Calculated properties

Calculations on acidic Nb–N hydrolysis of NbO(OH)₂-NHNbO(OH)₂ (oxidized Nb nitride surface cluster) with H₃O⁺(aq) (3 further explicit waters, etchant at 1 mol/L, hydrolysis) with ωB97M-V/C-PCM//B3LYP-D4 (remark: this method missed its lab check; no saddle was found, so a constrained structure stands in for it; includes the metal's uptake of water; the metal may hold too few waters; forms with a further bridge, which can be much lower, were left out) yield a Gibbs free energy of activation for Nb–N bond cleavage at 25 °C relative to the separated reactants of -35.3 kJ mol⁻¹.
With LC-ωPBE-D3(BJ)/SMD//B3LYP-D4, we obtain for H₃O⁺-promoted acid hydrolysis of the Si-F bond of the halogen-etched Si model cluster Si(SiH₃)₃-F in water (3 further explicit waters, etchant at 1 mol/L, direct path with no adduct) (remark: this method missed its lab check; no saddle was found, so a constrained structure stands in for it; a structure keeps a stray imaginary mode; probably too high, as the hydronium must stay beside the bond) a ΔG(TS) vs. isolated reactants at 25 °C (Si–O formation, Si–F scission, 2 H transfers) of 87.8 kJ mol⁻¹.